Ni at the Σ5 (210)[001] symmetric tilt grain boundary in fcc Cu, one solute atom per 0.86 nm² | RPBE (remark: only its sign in r2SCAN was checked against measurements) | ΔW_sep per solute atom (Rice-Wang), solute at the most stable site of either fracture surface, negative for embrittlement: 0.01 eV
NiAl (CsCl prototype), Σ3 (112)[1-10] symmetric tilt grain boundary, Si on Ni site, one solute atom per 0.80 nm² | RPBE (remark: not checked against measurements) | ΔW_sep per solute atom (Rice-Wang), solute at the most stable site of either fracture surface, negative for embrittlement: -1.45 eV
NiAl(110)/SiO2(0001) coincidence interface (α-quartz, O-terminated), Si on Ni site, one solute atom per 1.74 nm², matched at 15:8 surface cells, rotated by 30°, SiO2 strained by 2.9% and 0.8% | PBEsol (remark: the same calculation in r2SCAN missed its lab check; an idealized interface, with no sites tried inside the SiO2; the partner has distorted; the conductor would break within itself first; the fracture surfaces are metastable; the bare oxygen-rich face may have a lower form) | solute-induced change in the work of separation per solute atom in the Rice-Wang model, solute on the NiAl side after fracture (negative = embrittling): -0.14 eV
carbon atom in an interstitial hole at the Σ5 (310)[001] symmetric tilt coincidence-site-lattice boundary in CsCl-structure RuAl, one solute atom per 0.84 nm² | RPBE (remark: not checked against measurements) | Rice-Wang change in work of separation per solute atom, solute left in its as-cleaved position (negative if embrittling): -0.70 eV